Computed values

Ba2Zn3Al5 (P-4m2) by r²SCAN -> atomic volume 22.8 A^3/atom
AgSn2Se3S (R-3m) by r2SCAN+rVV10 -> interband ε2 at 3 eV 5.0, interband ε2 at 5 eV 12
LaAc2ThP4 (P2/m) by r2SCAN+rVV10 -> atomic volume 28.4 A^3/atom
HfVAl (Amm2) by r²SCAN -> net magnetic moment μ 0.00 μB per atom
Ni5Pt2Cu2 (C2/m) by r²SCAN -> N(EF) with SOC 0.94 per eV per atom, spin-orbit-corrected cohesive energy E_coh 4.59 eV per atom
NdRu4Sb12 (Im-3) by r²SCAN -> first-neighbor distance r(Ru–Sb) 2.63 Å, first-neighbor distance r(Nd–Sb) 3.50 Å
LiRhGa5 (P4/mmm) by r²SCAN -> electric field gradient (EFG) Vzz at lithium nuclei -0.07 ×10²¹ V/m², asymmetry parameter of the electric field gradient at Li 0.00, absolute value of eQV_zz/h at the lithium nucleus 0.066 MHz, highest Li NQR frequency 0.033 MHz, electric field gradient (EFG) Vzz at rhodium nuclei 1.97 ×10²¹ V/m², asymmetry parameter of the electric field gradient at Rh 0.00
Zr5Co2Bi (I4/mcm) by r²SCAN -> theoretical density 7.90 g/cm^3
V(PO4)F (C2/c) by r2SCAN+U -> electric field gradient (EFG) Vzz at fluorine nuclei 12.2 ×10²¹ V/m², asymmetry parameter of the electric field gradient at F 0.03
ZrSnSi2O7 (C2) by r²SCAN -> energy separation between the two highest valence bands 1.73 eV
V2RuIr (Cmcm) by r²SCAN -> net magnetic moment μ 0.00 μB per atom
MgIn2Se2S2 (R-3m) by r2SCAN+rVV10 shifted to the HSE06 gap -> n(0) 2.42, optical permittivity ε_opt 5.87, refractive index at 589 nm 2.62, Δn (long-wavelength limit) 0.130, Δn(589 nm) 0.116, threshold energy for direct absorption of 1 per micrometer 2.27 eV